{"compound": "reaction Ru(tmm)(CO)3* + O* → Ru(tmm)(CO)2* + CO2* on Ru(10-15)", "system": "tmm: trimethylenemethane", "method": "harmonic transition-state theory on r2SCAN+rVV10//rev-vdW-DF2", "remark": "the same calculation in rev-vdW-DF2 missed its lab check on barriers; the path may rise further; only an estimate, as no saddle converged", "log10 of the forward rate constant in s⁻¹ at 200 °C, per site at unit coverages": 0.2, "log10 of the forward rate constant in s⁻¹ at 300 °C, per site at unit coverages": 2.5, "log10 of the forward rate constant in s⁻¹ at 400 °C, per site at unit coverages": 4.1, "log10 of the reverse rate coefficient in s⁻¹ per surface site at 300 °C, for unit coverages of the reacting species": 1.6}